Calculated properties

Compound, Space group, System, Theory, Transverse strain ε_[1-10] under an applied tensile strain of 1% [%], Transverse strain ε_[1-10] under an applied tensile strain of 2.5% [%], Transverse strain ε_[1-10] under an applied tensile strain of 5% [%], Transverse strain ε_[1-10] under an applied tensile strain of 7.5% [%], Transverse strain ε_[1-10] under an applied tensile strain of 10% [%]
TaC, Fm-3m, "in tension along [111], other stresses relaxed", r2SCAN, -0.3, -0.6, -1.2, -1.7, -2.2